crystal	symmetry	case	functional	remark	result
a free-standing (011) film of 8 cation layers cut from monoclinic (P21/c) ZrO2	-	2×1 cell, bare	one-shot HSE06 on r2SCAN+rVV10 orbitals and geometries	not checked against measurements	γ_surf (mean of both faces) 1.49 J/m^2; total energy relative to the bulk m-phase (P21/c) 440.0 meV per cation
a free-standing (010) film of 6 cation layers cut from polar orthorhombic (Pmn21) HfO2	-	indexed on a 3.4 × 5.1 × 3.8 Å cell, bare	HSE06 on r2SCAN+rVV10 geometries	not checked against measurements	γ_surf (mean of both faces) 0.88 J/m^2; total energy relative to the bulk m-phase (P21/c) 370.4 meV per cation; energy of the parent bulk crystal relative to the bulk monoclinic (P21/c) phase 135.6 meV per cation; absolute vacuum-level difference between the two surfaces 0.00 eV
Pca2_1 Hf0.5Zr0.5O2 (110) slab in vacuum (8 cation layers)	-	polar c axis, layer-by-layer Hf/Zr ordering, 1 adsorbed HF per face per 37 Å² surface unit cell	LDA on r2SCAN+rVV10 geometries	not checked against measurements	γ_surf (mean of both faces, relative to the crystal and free HF at 0 K) 0.56 J/m^2; relative energy (references: bulk monoclinic P21/c and free HF, 0 K) 203.2 meV per cation; energy of the parent bulk crystal relative to the bulk monoclinic (P21/c) phase 43.9 meV per cation; E_ads per HF on the clean slab (negative if exothermic) -2.824 eV
trigonal Al3Ni2	P-3m1	(0001)-oriented surface, outer planes as cut: Ni/Al/Al/Ni at depths of 0.0/1.0/2.4/3.5 Å, axes: 4.0 × 4.0 × 4.9 Å	rev-vdW-DF2	not checked against measurements	γ_surf (at mid-range chemical potentials) 3.07 J/m^2; γ_surf (Al-poor limit) 2.95 J/m^2; γ_surf (Al-rich limit) 3.19 J/m^2